{"compound": "Pb2BiNbO6", "space_group": "C2/m", "method": "LDA", "heat of formation [eV per atom]": -2.0}